When ordered In0.8Al0.2P (space group I-4m2, no. 119) is calculated with LDA, the formation energy is -0.3 eV per atom.
We ran r2SCAN on Ga5AlN3As3 (space group P31m) and found that its density of states within about 0.4 eV of the Fermi level is 0.096 states/eV per atom.
When WMo3S2Te6 (space group Pmm2, no. 25) is calculated with rev-vdW-DF2, the calculated widest gap near the Fermi level is 0.584 eV and the calculated gap between filled and empty levels is 0.584 eV.
When a (11-20)-oriented SrMgZn2Ge2 surface (space group P-3m1, no. 164) (d_slab = 10.7 Å) is calculated with PBEsol, the density of states within about 0.2 eV of the Fermi level is 0.203 states/eV per atom.
When the Cl(Se) defect (site 1 of 2) in SrCa5Se6 (space group C2/m, no. 12) (1/18 substitution) is calculated with HSE06 (remark: doubtful: it includes the strain energy of another functional's geometry), the substitution energy is 1.0 eV.
When the Zr(Ta) defect in Hf2TaMoSi2 (space group Pmc2_1, no. 26) (1/4 substitution) is calculated with PET-MAD-S 1.6 (machine-learned potential), the substitution energy is 0.3 eV.
We ran r2SCAN on a neutral Mg vacancy (next to 5 Mg and 3 Pt) in Mg5Pt2 (space group P-1) (28-atom cell, Pt-rich) and found that its formation energy is 0.4 eV.
When Ta4WC2N3 (space group P3m1) is calculated with optB86b-vdW, the density of states within about 0.4 eV of the Fermi level is 0.294 states/eV per atom.